* manganese(II) fluorosulfate in P-3, neutral Mn-on-S antisite defect, 33-atom simulation cell, with respect to the elemental phases: optB88-vdW (remark: doubtful: it includes the strain energy of another functional's geometry) E_f -0.10 eV